Relaxed structures from a DFT study of Zn on Ge's site at the Lomer edge dislocation in Ge (Fd-3m)

They can include metastable forms and reference structures, such as a clean host or a free molecule. Learned potentials proposed many of the starting structures, and made any amorphous part.

The defect in the dipole's cell (Ge559Zn, charge +2), relaxed in r2SCAN:
560
Lattice="19.962 -20.1924 -2.0262 19.9653 20.1924 1.9898 0 0 16.0607" pbc="T T T"
Ge 20.037 -18.035 -0.021
Ge 22.142 -16.592 -0.026
Ge 18.156 -16.549 -0.024
Ge 20.485 -12.274 -0.025
Ge 24.496 -12.276 -0.027
Ge 16.582 -12.209 -0.024
Ge 12.667 -12.041 0.007
Ge 26.567 -10.854 -0.028
Ge 18.559 -10.793 -0.024
Ge 22.496 -10.824 -0.027
Ge 10.647 -10.733 0.002
Ge 14.677 -10.738 -0.007
Ge 8.642 -6.766 -0.007
Ge 12.643 -6.765 -0.014
Ge 16.523 -6.603 -0.019
Ge 20.4 -6.487 -0.024
Ge 24.43 -6.455 -0.026
Ge 28.56 -6.315 -0.027
Ge 32.661 -6.317 -0.03
Ge 10.642 -5.473 -0.009
Ge 6.773 -5.262 -0.008
Ge 14.513 -5.26 -0.012
Ge 18.364 -5.05 -0.02
Ge 22.343 -5.03 -0.023
Ge 26.404 -4.961 -0.026
Ge 34.816 -4.964 -0.031
Ge 30.611 -4.784 -0.029
Ge 9.394 -1.308 -0.012
Ge 11.889 -1.309 -0.008
Ge 5.627 -0.818 -0.006
Ge 15.655 -0.817 -0.018
Ge 1.591 -0.74 -0.006
Ge 19.696 -0.739 -0.022
Ge 23.743 -0.685 -0.028
Ge 37.479 -0.686 -0.042
Ge 27.82 -0.582 -0.01
Ge 33.405 -0.587 -0.013
Ge 19.675 -19.442 1.987
Ge 22.33 -15.159 1.983
Ge 18.352 -15.131 1.984
Ge 20.39 -13.699 1.983
Ge 24.421 -13.741 1.981
Ge 16.518 -13.573 1.988
Ge 10.643 -9.401 2.006
Ge 14.674 -9.402 1.998
Ge 18.566 -9.397 1.985
Ge 22.501 -9.372 1.981
Ge 26.571 -9.35 1.98
Ge 30.609 -9.344 1.979
Ge 8.623 -8.09 2.005
Ge 12.666 -8.089 1.999
Ge 16.605 -7.964 1.995
Ge 20.495 -7.917 1.983
Ge 24.503 -7.923 1.981
Ge 28.584 -7.835 1.98
Ge 10.641 -4.17 1.996
Ge 6.864 -3.898 1.998
Ge 14.42 -3.897 1.993
Ge 18.174 -3.631 1.983
Ge 22.163 -3.592 1.981
Ge 26.271 -3.504 1.986
Ge 34.952 -3.508 1.983
Ge 30.612 -3.255 1.983
Ge 8.867 -2.596 1.996
Ge 12.416 -2.597 2
Ge 5.183 -2.214 2.001
Ge 16.102 -2.211 1.992
Ge 20.06 -2.146 1.988
Ge 24.085 -2.104 1.985
Ge 37.136 -2.105 1.97
Ge 28.245 -1.989 1.997
Ge 32.979 -1.993 1.992
Ge 8.27 1.971 2
Ge 13.016 1.97 1.996
Ge 4.098 2.112 2.003
Ge 17.19 2.111 1.992
Ge 21.217 2.156 1.99
Ge 25.176 2.223 1.989
Ge 36.049 2.224 1.974
Ge 28.851 2.618 1.997
Ge 32.375 2.616 2.002
Ge 10.642 3.238 1.997
Ge 6.296 3.494 1.999
Ge 14.99 3.492 1.997
Ge 19.111 3.597 1.994
Ge 23.102 3.64 1.992
Ge 26.85 3.917 1.981
Ge 34.376 3.916 1.972
Ge 30.614 4.205 2.007
Ge 8.619 7.822 1.998
Ge 12.673 7.82 1.996
Ge 16.758 7.913 1.994
Ge 20.772 7.913 1.99
Ge 24.675 7.981 1.981
Ge 28.593 8.147 2.002
Ge 10.646 9.328 1.997
Ge 14.686 9.336 1.994
Ge 18.758 9.363 1.992
Ge 22.697 9.396 1.984
Ge 26.583 9.449 1.995
Ge 24.73 13.587 1.984
Ge 16.828 13.734 1.994
Ge 20.855 13.701 1.991
Ge 22.89 15.138 1.987
Ge 18.913 15.16 1.991
Ge 20.043 -18.034 3.994
Ge 22.147 -16.591 3.99
Ge 18.165 -16.546 3.992
Ge 20.49 -12.273 3.992
Ge 24.499 -12.275 3.989
Ge 16.593 -12.203 3.997
Ge 12.664 -12.069 4.001
Ge 26.568 -10.854 3.988
Ge 14.671 -10.751 3.999
Ge 18.566 -10.787 3.996
Ge 22.499 -10.823 3.989
Ge 10.646 -10.749 4.006
Ge 8.639 -6.756 4.008
Ge 12.645 -6.755 4.002
Ge 16.529 -6.593 3.998
Ge 20.4 -6.488 3.991
Ge 24.428 -6.458 3.99
Ge 28.559 -6.318 3.989
Ge 32.662 -6.32 3.987
Ge 10.642 -5.468 4.006
Ge 6.769 -5.255 4.007
Ge 14.517 -5.254 4.004
Ge 18.37 -5.043 3.996
Ge 22.344 -5.029 3.991
Ge 26.401 -4.966 3.993
Ge 34.819 -4.97 3.988
Ge 30.61 -4.789 3.989
Ge 9.395 -1.31 4.004
Ge 11.888 -1.31 4.008
Ge 5.632 -0.82 4.011
Ge 15.651 -0.819 4
Ge 1.6 -0.744 4.013
Ge 19.689 -0.743 3.997
Ge 23.735 -0.689 3.994
Ge 37.488 -0.69 3.98
Ge 27.837 -0.556 3.992
Ge 33.388 -0.557 3.987
Ge 7.86 0.556 4.008
Ge 13.423 0.556 4.003
Ge 3.754 0.695 4.01
Ge 17.533 0.695 4.001
Ge 21.58 0.75 3.999
Ge 25.616 0.826 3.997
Ge 35.61 0.827 3.981
Ge 29.367 1.314 3.994
Ge 31.859 1.312 3.996
Ge 10.644 4.772 4.005
Ge 6.432 4.955 4.007
Ge 14.857 4.953 4.004
Ge 18.923 5.031 4.001
Ge 22.904 5.058 3.998
Ge 26.752 5.28 3.989
Ge 34.472 5.281 3.981
Ge 30.613 5.494 4.005
Ge 8.591 6.304 4.006
Ge 12.697 6.302 4.004
Ge 16.83 6.448 4.003
Ge 20.864 6.489 4
Ge 24.74 6.617 3.994
Ge 28.617 6.794 3.993
Ge 32.608 6.794 3.985
Ge 14.686 10.84 4.003
Ge 18.755 10.816 4.001
Ge 22.689 10.793 3.994
Ge 26.58 10.787 4.001
Ge 24.65 12.224 3.995
Ge 16.752 12.265 4.001
Ge 20.759 12.271 3.996
Ge 12.672 12.356 4.004
Ge 19.093 16.598 3.997
Ge 23.076 16.559 3.994
Ge 21.195 18.044 3.992
Ge 19.675 -19.441 6
Ge 22.33 -15.159 6
Ge 18.352 -15.131 6.001
Ge 20.39 -13.699 6
Ge 24.421 -13.741 5.997
Ge 16.517 -13.574 6.005
Ge 10.643 -9.4 6.003
Ge 14.673 -9.402 5.998
Ge 18.565 -9.395 6.006
Ge 22.499 -9.373 5.998
Ge 26.57 -9.352 5.997
Ge 30.609 -9.345 5.995
Ge 8.622 -8.089 6.013
Ge 12.665 -8.088 6.007
Ge 16.604 -7.964 6.005
Ge 20.495 -7.915 6.003
Ge 24.501 -7.927 5.998
Ge 28.583 -7.837 5.996
Ge 10.641 -4.17 6.015
Ge 6.864 -3.899 6.018
Ge 14.419 -3.898 6.012
Ge 18.173 -3.632 6.004
Ge 22.159 -3.596 5.999
Ge 26.273 -3.499 5.995
Ge 34.95 -3.501 5.991
Ge 30.612 -3.249 5.994
Ge 8.867 -2.597 6.012
Ge 12.416 -2.597 6.017
Ge 5.184 -2.215 6.019
Ge 16.1 -2.212 6.01
Ge 20.057 -2.148 6.007
Ge 24.079 -2.109 6.001
Ge 37.141 -2.11 5.986
Ge 28.246 -1.977 5.996
Ge 32.977 -1.977 5.99
Ge 8.272 1.971 6.016
Ge 13.014 1.97 6.011
Ge 4.102 2.112 6.018
Ge 17.186 2.111 6.008
Ge 21.211 2.157 6.005
Ge 25.167 2.226 6.001
Ge 36.057 2.228 5.986
Ge 28.84 2.611 5.991
Ge 32.385 2.61 5.994
Ge 10.641 3.238 6.013
Ge 6.299 3.495 6.015
Ge 14.987 3.492 6.012
Ge 19.105 3.598 6.01
Ge 23.093 3.643 6.008
Ge 26.842 3.918 5.998
Ge 34.382 3.918 5.989
Ge 30.613 4.186 5.993
Ge 8.62 7.821 6.014
Ge 12.672 7.82 6.012
Ge 16.755 7.914 6.011
Ge 20.765 7.916 6.008
Ge 24.661 7.987 6.003
Ge 28.592 8.123 5.997
Ge 10.645 9.327 6.013
Ge 14.684 9.336 6.011
Ge 18.754 9.365 6.009
Ge 22.688 9.403 6.004
Ge 26.585 9.439 6.002
Ge 24.723 13.597 6.001
Ge 16.83 13.73 6.012
Ge 20.854 13.701 6.006
Ge 22.884 15.145 6.002
Ge 18.912 15.16 6.005
Ge 20.037 -18.034 8.009
Ge 22.142 -16.592 8.006
Ge 18.156 -16.55 8.007
Ge 20.483 -12.275 8.01
Ge 24.495 -12.277 8.006
Ge 16.58 -12.209 8.017
Ge 12.664 -12.043 7.996
Ge 26.566 -10.855 8.005
Ge 18.558 -10.793 8.014
Ge 22.494 -10.825 8.008
Ge 10.645 -10.733 8.009
Ge 14.674 -10.739 8.005
Ge 8.641 -6.766 8.025
Ge 12.642 -6.764 8.018
Ge 16.523 -6.602 8.016
Ge 20.399 -6.486 8.009
Ge 24.427 -6.458 8.003
Ge 28.559 -6.318 8.001
Ge 32.662 -6.318 7.999
Ge 10.641 -5.472 8.022
Ge 6.772 -5.261 8.024
Ge 14.513 -5.259 8.02
Ge 18.364 -5.049 8.013
Ge 22.343 -5.028 8.009
Ge 26.401 -4.967 7.999
Ge 34.818 -4.968 7.995
Ge 30.61 -4.788 7.998
Ge 9.395 -1.309 8.02
Ge 11.888 -1.31 8.024
Ge 5.631 -0.819 8.027
Ge 15.651 -0.818 8.016
Ge 1.599 -0.743 8.029
Ge 19.689 -0.742 8.013
Ge 23.734 -0.689 8.007
Ge 37.487 -0.689 7.993
Ge 27.837 -0.557 7.999
Ge 33.388 -0.556 7.994
Ge 7.86 0.556 8.024
Ge 13.423 0.556 8.02
Ge 3.753 0.696 8.026
Ge 17.533 0.695 8.017
Ge 21.58 0.75 8.013
Ge 25.616 0.826 8.006
Ge 35.609 0.827 7.99
Ge 29.366 1.313 7.989
Ge 31.858 1.313 7.991
Ge 10.644 4.772 8.021
Ge 6.432 4.955 8.023
Ge 14.857 4.953 8.02
Ge 18.922 5.031 8.017
Ge 22.904 5.058 8.015
Ge 26.751 5.279 8.007
Ge 34.471 5.28 7.998
Ge 30.612 5.494 7.981
Ge 8.591 6.303 8.022
Ge 12.697 6.302 8.02
Ge 16.83 6.448 8.019
Ge 20.864 6.489 8.017
Ge 24.739 6.617 8.011
Ge 28.617 6.793 8.003
Ge 32.608 6.794 7.997
Ge 14.686 10.839 8.019
Ge 18.756 10.815 8.019
Ge 22.688 10.795 8.014
Ge 26.578 10.788 8.002
Ge 24.649 12.226 8.006
Ge 16.754 12.263 8.018
Ge 20.758 12.275 8.015
Ge 12.672 12.354 8.02
Ge 19.097 16.594 8.015
Ge 23.078 16.557 8.014
Ge 21.198 18.042 8.01
Ge 19.662 -19.442 10.014
Ge 22.315 -15.161 10.016
Ge 18.325 -15.135 10.018
Ge 20.374 -13.703 10.018
Ge 24.412 -13.744 10.014
Ge 16.488 -13.584 10.027
Ge 10.643 -9.415 10.028
Ge 14.664 -9.417 10.023
Ge 18.563 -9.395 10.019
Ge 22.5 -9.371 10.013
Ge 26.57 -9.349 10.011
Ge 30.609 -9.343 10.009
Ge 8.627 -8.097 10.032
Ge 12.661 -8.096 10.026
Ge 16.595 -7.974 10.024
Ge 20.494 -7.915 10.016
Ge 24.502 -7.923 10.012
Ge 28.583 -7.834 10.01
Ge 10.642 -4.171 10.029
Ge 6.865 -3.9 10.033
Ge 14.419 -3.899 10.027
Ge 18.174 -3.631 10.019
Ge 22.163 -3.591 10.016
Ge 26.27 -3.505 10.004
Ge 34.952 -3.506 10.001
Ge 30.612 -3.254 10.004
Ge 8.868 -2.597 10.027
Ge 12.416 -2.598 10.032
Ge 5.185 -2.215 10.034
Ge 16.101 -2.213 10.025
Ge 20.059 -2.147 10.022
Ge 24.085 -2.104 10.017
Ge 37.135 -2.104 10.003
Ge 28.244 -1.991 9.995
Ge 32.978 -1.99 9.99
Ge 8.27 1.971 10.032
Ge 13.016 1.97 10.027
Ge 4.098 2.113 10.034
Ge 17.19 2.111 10.024
Ge 21.218 2.156 10.02
Ge 25.175 2.222 10.014
Ge 36.048 2.224 9.998
Ge 28.85 2.617 9.984
Ge 32.374 2.616 9.987
Ge 10.642 3.238 10.029
Ge 6.296 3.494 10.03
Ge 14.99 3.492 10.028
Ge 19.111 3.597 10.026
Ge 23.101 3.64 10.024
Ge 26.849 3.916 10.016
Ge 34.375 3.917 10.006
Ge 30.611 4.205 9.98
Ge 8.618 7.821 10.03
Ge 12.673 7.82 10.028
Ge 16.758 7.913 10.027
Ge 20.771 7.914 10.026
Ge 24.673 7.981 10.023
Ge 28.591 8.148 9.991
Ge 10.645 9.327 10.029
Ge 14.686 9.336 10.027
Ge 18.758 9.363 10.027
Ge 22.695 9.397 10.023
Ge 26.581 9.45 10.007
Ge 24.729 13.588 10.02
Ge 16.83 13.732 10.024
Ge 20.854 13.703 10.024
Ge 22.889 15.14 10.021
Ge 18.912 15.163 10.023
Ge 29.38 1.249 11.937
Ge 31.844 1.251 11.94
Ge 19.959 -18.029 12.025
Ge 22.096 -16.594 12.021
Ge 18.05 -16.544 12.022
Ge 20.483 -12.273 12.022
Ge 24.495 -12.275 12.02
Ge 16.582 -12.205 12.027
Ge 12.648 -12.092 12.031
Ge 26.566 -10.853 12.019
Ge 10.647 -10.752 12.036
Ge 14.654 -10.764 12.029
Ge 18.558 -10.79 12.026
Ge 22.495 -10.823 12.02
Ge 8.642 -6.767 12.039
Ge 12.642 -6.765 12.033
Ge 16.523 -6.602 12.029
Ge 20.399 -6.487 12.022
Ge 24.43 -6.454 12.019
Ge 28.56 -6.315 12.017
Ge 32.661 -6.316 12.015
Ge 10.642 -5.473 12.037
Ge 6.774 -5.262 12.038
Ge 14.512 -5.26 12.034
Ge 18.364 -5.05 12.027
Ge 22.343 -5.03 12.022
Ge 26.404 -4.961 12.018
Ge 34.815 -4.963 12.012
Ge 30.61 -4.784 12.016
Ge 9.395 -1.309 12.036
Ge 11.889 -1.31 12.039
Ge 5.629 -0.818 12.043
Ge 15.655 -0.818 12.032
Ge 1.593 -0.74 12.047
Ge 19.697 -0.74 12.03
Ge 23.743 -0.685 12.028
Ge 37.479 -0.684 12.016
Ge 27.82 -0.586 12.001
Ge 33.405 -0.583 11.996
Ge 7.858 0.555 12.038
Ge 13.427 0.555 12.034
Ge 3.748 0.695 12.04
Ge 17.541 0.694 12.031
Ge 21.594 0.748 12.027
Ge 25.636 0.819 12.017
Ge 35.59 0.822 12.001
Ge 10.644 4.773 12.036
Ge 6.426 4.955 12.039
Ge 14.862 4.953 12.035
Ge 18.936 5.029 12.035
Ge 22.927 5.055 12.033
Ge 26.799 5.283 12.023
Ge 34.42 5.283 12.013
Ge 30.61 5.472 11.978
Ge 8.588 6.303 12.038
Ge 12.699 6.302 12.036
Ge 16.838 6.446 12.036
Ge 20.879 6.486 12.035
Ge 24.766 6.605 12.034
Ge 28.648 6.814 11.984
Ge 32.574 6.815 11.977
Ge 14.686 10.841 12.034
Ge 18.755 10.817 12.033
Ge 22.69 10.794 12.028
Ge 26.589 10.771 12.027
Ge 24.659 12.215 12.026
Ge 16.752 12.267 12.033
Ge 20.76 12.273 12.029
Ge 12.671 12.357 12.034
Ge 19.093 16.599 12.033
Ge 23.078 16.558 12.03
Ge 21.196 18.044 12.026
Ge 19.661 -19.443 14.033
Ge 22.317 -15.161 14.027
Ge 18.33 -15.134 14.027
Ge 20.377 -13.702 14.026
Ge 24.413 -13.743 14.025
Ge 16.491 -13.585 14.026
Ge 10.644 -9.415 14.043
Ge 14.665 -9.418 14.033
Ge 18.564 -9.395 14.033
Ge 22.501 -9.37 14.027
Ge 26.57 -9.349 14.026
Ge 30.609 -9.342 14.024
Ge 8.627 -8.098 14.046
Ge 12.662 -8.096 14.041
Ge 16.595 -7.974 14.035
Ge 20.494 -7.915 14.03
Ge 24.503 -7.922 14.027
Ge 28.584 -7.833 14.025
Ge 10.642 -4.172 14.043
Ge 6.865 -3.901 14.046
Ge 14.419 -3.9 14.04
Ge 18.173 -3.634 14.032
Ge 22.161 -3.596 14.029
Ge 26.276 -3.499 14.026
Ge 34.946 -3.501 14.022
Ge 30.612 -3.248 14.024
Ge 8.868 -2.598 14.042
Ge 12.415 -2.599 14.047
Ge 5.184 -2.217 14.048
Ge 16.101 -2.215 14.039
Ge 20.059 -2.15 14.036
Ge 24.083 -2.11 14.031
Ge 37.137 -2.111 14.017
Ge 28.247 -1.975 14.027
Ge 32.975 -1.975 14.021
Ge 8.261 1.972 14.046
Ge 13.024 1.971 14.041
Ge 4.066 2.114 14.049
Ge 17.221 2.113 14.038
Ge 21.294 2.161 14.035
Ge 25.344 2.238 14.031
Ge 35.876 2.24 14.017
Ge 29.112 2.498 14.018
Ge 32.116 2.494 14.026
Ge 10.641 3.241 14.044
Ge 6.279 3.494 14.045
Ge 15.005 3.491 14.043
Ge 19.156 3.595 14.04
Ge 23.206 3.643 14.038
Ge 27.098 3.928 14.029
Ge 34.124 3.931 14.019
Zn 30.617 4.413 14.024
Ge 8.618 7.822 14.044
Ge 12.673 7.821 14.043
Ge 16.758 7.914 14.041
Ge 20.772 7.915 14.039
Ge 24.673 7.984 14.033
Ge 28.611 8.098 14.028
Ge 10.645 9.328 14.043
Ge 14.686 9.337 14.041
Ge 18.758 9.365 14.04
Ge 22.696 9.399 14.034
Ge 26.604 9.424 14.032
Ge 24.73 13.588 14.032
Ge 16.828 13.735 14.04
Ge 20.855 13.702 14.037
Ge 22.89 15.138 14.034
Ge 18.913 15.16 14.036
Ge 13.426 0.556 16.049
Ge 17.54 0.695 16.047
Ge 21.593 0.749 16.046
Ge 25.635 0.821 16.048
Ge 35.589 0.819 16.032
Ge 14.863 4.953 16.049
Ge 18.937 5.028 16.044
Ge 22.93 5.054 16.041
Ge 26.804 5.282 16.034
Ge 34.423 5.283 16.026
Ge 12.7 6.302 16.049
Ge 16.839 6.445 16.047
Ge 20.881 6.484 16.043
Ge 24.77 6.605 16.032
Ge 14.686 10.841 16.049
Ge 18.756 10.818 16.047
Ge 22.691 10.795 16.041
Ge 26.59 10.771 16.037
Ge 24.66 12.215 16.037
Ge 16.753 12.267 16.047
Ge 20.76 12.273 16.043
Ge 12.672 12.358 16.049
Ge 19.095 16.594 16.045
Ge 23.078 16.555 16.042
Ge 21.196 18.04 16.04
Ge 7.857 0.556 16.054
Ge 3.746 0.695 16.056
Ge 31.845 1.249 16.11
Ge 29.381 1.253 16.104
Ge 10.644 4.774 16.052
Ge 6.427 4.955 16.052
Ge 30.619 5.472 16.068
Ge 8.588 6.303 16.051
Ge 28.654 6.812 16.072
Ge 32.579 6.818 16.067
